Simulation summary

compound	symmetry	system	method	remark	result
slab model of the monoclinic Hf0.5Zr0.5O2 (-111) surface (P21/c, free-standing, 5 cation layers)	-	5 H2O adsorbed on each side of the slab per 44 Å² cell, alternating Hf and Zr cation planes	one-shot HSE06 on r2SCAN+rVV10 orbitals and geometries	not checked against measurements; some molecules are loosely bound and turn easily; sensitive to the arrangement of H; the k-mesh can miss a band edge	ionisation energy (face with the higher vacuum level) 6.67 eV; ionisation energy (face with the lower vacuum level) 6.58 eV; electron affinity (face with the higher vacuum level) 1.15 eV; electron affinity (face with the lower vacuum level) 1.06 eV; calculated band gap (counting any surface states) 5.5 eV
free-standing InSe monolayer with Cl at the Se site	-	-	rev-vdW-DF2	depends on the cell's size; a lower bound, as the guest's own compounds aren't counted; not checked against measurements	formation energy when neutral (In-rich, with Cl from Cl2 gas) -0.86 eV; formation energy when neutral (Se-rich, with Cl from Cl2 gas) 0.03 eV
C	Fd-3m	Mg on C's site, charge 0, spin 1, about C3v symmetry, nucleus: C with 3 C at 1.49 Å and 1 Mg at 1.83 Å, 3.02 Å from the atom with the most spin	HSE06 hybrid DFT	-	principal ¹³C hyperfine value (smallest in size) -3.36 MHz; principal ¹³C hyperfine value (middle in size) -3.39 MHz; principal ¹³C hyperfine value (largest in size) -3.39 MHz; core-polarization part of the isotropic ¹³C hyperfine coupling 0.02 MHz
Al(N(CH3)2)2/IrAl(110) (Al/Ir-terminated)	-	-	rev-vdW-DF2	this method missed its lab check	formation energy (against Al(s), CH4(g), NH3(g) and H2(g)) 0.46 eV
interstitial N at the coincidence interface of Si-terminated CoSi2(111) with two sheets of graphene	-	1 solute per 1.10 nm², 3:7 surface-cell coincidence, twist 10.9°, graphene strain 0.1% and 0.1%	rev-vdW-DF2	not checked against measurements; an idealized interface, with no sites tried inside the graphene	segregation energy from an interstitial site in bulk CoSi2 (negative if bound) (most stable site) -0.96 eV
zinc-blende GaP	-	N_P-Vac_P pair, global-minimum configuration found for each charge state	r2SCAN meta-GGA	not checked against measurements	transition level above valence band (+1/-1) 0.81 eV; pressure coefficient of the transition level's height above the valence band (+1/-1) -41 meV/GPa; pressure coefficient of the transition level's depth below the conduction band (+1/-1) 22 meV/GPa
silicon (100) surface (2×1) whose dimers each carry one hydrogen atom and one OH group, with all the groups on the same side of the row	-	surface O atom (bonded to Si; accepting an H bond from O; 0.1 Å above the adsorbate-free surface's top heavy atom) beside reacted 1,3-dimethylimidazol-2-ylidene (turned into C5H9N2 (with H from the slab, with no bond to the surface)), adsorbed at an areal density of 0.85/nm²	r2SCAN+rVV10	other products may be lower	bond length O-Si 1.59 Å; hydrogen-bond length from H to its acceptor (accepted from O) 1.87 Å
low-density a-InGaZnO4 (ρ = 5.24 g/cm³)	-	O atom (bonded to 2 In and 2 Zn; 3.57 Å from the defect) at an O vacancy holding one H (charge -1; as H on metal; the missing O was bonded to 2 In, 1 Ga and 1 Zn; nearest metals Zn at 1.8 Å, Ga at 1.9 Å, In at 2.0 Å, In at 2.6 Å and In at 3.8 Å)	LAK on r2SCAN geometries	such values missed their lab check; a learned potential made the glass; it may ionize in a larger cell; metals trap two of the electrons, and in HSE06 such forms are almost never as stable as charge +1	quadrupole coupling C_Q of ¹⁷O 0.97 MHz
amorphous oxide with a metal composition of In:Ga:Zn = 1:1:2	-	Zn atom (bonded to 4 O; 3.90 Å from the defect) at an O vacancy (charge 0; the missing O was bonded to 1 Ga and 3 Zn; nearest metals Ga at 1.4 Å, Zn at 1.7 Å, Zn at 2.0 Å, Zn at 2.2 Å and In at 2.9 Å)	LAK on r2SCAN geometries	such values missed their lab check; a learned potential made the glass; the sign means little, as η is near 1	quadrupole coupling C_Q of ⁶⁷Zn -20.7 MHz
Ga dangling bond (backed by three N) with Si in place of the Ga near the interface of Al2SiO5 on GaN(0001)	-	depth 0.8 Å in the GaN, Ga-polar (0001) face against Al2SiO5, interface 1	r2SCAN meta-GGA	one site in one model; not checked against measurements	passivation reaction energy (negative if exothermic) exchanging atoms with Si and α-Ga (Fermi level at mid-gap of GaN) 0.00 eV
gaseous AlH(OH)	-	name: hydrido(hydroxo)aluminium	ωB97M-V without VV10//ωB97X-D3(BJ)	not checked against measurements	mean static electronic polarizability 6.56 Å³
gaseous HfCp2Cl2	-	name: dichlorobis(cyclopentadienyl)hafnium	ωB97X-D3(BJ)	-	zero-point energy 4.736 eV
regular Si-O bond near the interface of SiO2 on the polar faces of GaN	-	1.3 Å into the amorphous SiO2 from interface 1, the Ga face, (0001), of GaN against SiO2, total charge 0, reaction: Si-O + HF → Si-F + H-O	r2SCAN+rVV10	one path at one site in one model; not checked against measurements	forward barrier 1.98 eV; reverse barrier 2.28 eV; reaction energy (final less initial state) -0.30 eV
gas-phase dissociative ionization e⁻ + SeHPh → SePh + H⁺ + 2 e⁻	-	-	ωB97M-V//ωB97X-D3(BJ)	not checked against measurements	thermochemical threshold energy at 0 K 16.45 eV
an O vacancy near the interface of Al2O3 on 4H-SiC(0001)	-	4.8 Å into the amorphous Al2O3 from interface 1, the Si face, (0001), of 4H-SiC against Al2O3, at a site bonded to 4 Al	HISS	one site in one model; shallow levels aren't counted; a lower structure may be missing	stable charge with the Fermi level at the VBM of 4H-SiC 2 e; stable charge with the Fermi level at the CBM of 4H-SiC 0.00 e
4H-CSi	P63mc	N_i-O_i pair, 4H polytype, -1 charge state, C site with 4 Si neighbors at 1.88–1.90 Å	r2SCAN meta-GGA	such values missed their lab check	initial-state Si 2p binding-energy shift from the perfect crystal (mean over 2 atoms 2.8 Å from the defect's centre) -0.28 eV; initial-state C 1s binding-energy shift from the perfect crystal (one atom 3.0 Å from the defect's centre, the lower in value of 2 sorts there) -0.81 eV; initial-state C 1s binding-energy shift from the perfect crystal (mean over 2 atoms 3.0 Å from the defect's centre, the higher in value of 2 sorts there) -0.72 eV; initial-state C 1s binding-energy shift from the perfect crystal (one atom 3.6 Å from the defect's centre, the lower in value of 2 sorts there) -0.60 eV; initial-state C 1s binding-energy shift from the perfect crystal (one atom 3.6 Å from the defect's centre, the higher in value of 2 sorts there) -0.53 eV
amorphous oxide with a metal composition of In:Ga:Zn = 10:1:1	-	O atom (bonded to 2 Ga and 1 Zn at 1.85 to 2.01 Å), sample 2, generated by quenching, no defect introduced	r2SCAN meta-GGA	such values missed their lab check; a learned potential made the glass	quadrupole coupling C_Q of ¹⁷O 4.25 MHz; field-gradient asymmetry η 0.34
bare Ru(0001) against SiOCH (modelled by methylated amorphous SiO2 with 2.8 Si-CH3 and 1.4 OH per nm²)	-	initial uptake of dicarbonyl(cyclopentadienyl)(ethyl)ruthenium after the inhibitor (dimethylamino)trimethylsilane (100 Pa; a full layer wherever it stays), precursor partial pressure 10 Pa	transition-state theory on optB88-vdW//r2SCAN+rVV10 (no better than guessing on published processes)	r2SCAN+rVV10 missed its lab check on sticking probabilities; first steps on ideal surfaces, not a film's selectivity; one patch of a glass that a learned potential made; the slab may have a lower form; this approach missed its lab check on selectivity; uptake on Ru(0001) is rough	log10 of the uptake rate on Ru(0001) over that on SiOCH (150 °C) 11.0; log10 of the uptake rate on Ru(0001) over that on SiOCH (250 °C) 8.2; log10 of the uptake rate on Ru(0001) over that on SiOCH (350 °C) 6.7
gas-phase ion-pair formation e⁻ + Ta(NtBu)(NEtMe)3 → Ta(NtBu)(NEtMe)2⁻ + NEtMe⁺ (rearranged) + e⁻	-	-	ωB97M-V//ωB97X-D3(BJ)	not checked against measurements	thermochemical threshold energy at 0 K 8.65 eV
SiOCH model surface of methylated a-SiO2 (2.8 Si-CH3/nm², 1.4 OH/nm²)	-	inhibitor layer of butylamine (bound by BuNH2 + OH* → C4H10N* + H2O), in-plane cell area 1.45 nm²	HSE06-D3(BJ)//r2SCAN+rVV10	r2SCAN+rVV10 missed its lab check on layers' densities and losses; another form might fill its gaps; one patch of a glass that a learned potential made; the slab may have a lower form; this layer may not form	reaction energy per added molecule (from 0 to 0.7 per nm²) -0.03 eV; reaction energy per added molecule (from 0.7 to 1.4 per nm²) 1.15 eV
bare ruthenium(0001)	-	reaction MoO2Cl2 → MoOCl2* + O* at a full inhibitor layer of trimethoxy(propyl)silane (bound by Si(nPr)(OMe)3 → SiC6H15O3* + ½ H2; 1.9 per nm²), 10 Pa gas pressure, 1.57 nm² cell	transition-state theory on rev-vdW-DF2//r2SCAN+rVV10	not checked against measurements; from a constrained structure, not a true saddle; the inhibitors move aside, over an unknown barrier; the top may be a constrained point on the way into the layer; with estimated vibrations	log10 of the reverse rate constant in s⁻¹ (400 °C) 1.3
Cd3Sc	P63/mmc	structure optimized with r2SCAN	r2SCAN + SOC + Boltzmann transport with a constant relaxation time	the same calculation in r2SCAN missed its lab check on Hall coefficients for a constant mean free path; the mean Hall coefficient's sign depends on the scattering that is assumed	ordinary weak-field Hall coefficient at 295 K (negative if electron-like) (field along a) -0.833 ×10⁻¹⁰ m³/C; ordinary weak-field Hall coefficient at 295 K (negative if electron-like) (field along c) 0.423 ×10⁻¹⁰ m³/C; ordinary weak-field Hall coefficient at 295 K (negative if electron-like) (averaged over directions) -0.414 ×10⁻¹⁰ m³/C
gaseous MoI5⁺	-	triplet, rearranged, cation of: molybdenum pentaiodide	PBE0-D3(BJ)//ωB97X-D3(BJ)	the singlet is spin-contaminated, so the true gap is probably about twice this; a ground state's spin is unsure	electronic energy of the singlet relative to the triplet 0.05 eV
Si2W	I4/mmm	isolated [100] wire in vacuum, 0.8 nm in diameter,, wire stoichiometry W4Si8, 12 atoms in the 1D unit cell	RPBE on rescaled r2SCAN geometries	not checked against measurements	excess energy over the bulk crystal (0 K) 1.027 eV/atom; excess energy per nominal surface area (0 K) 2.40 J/m²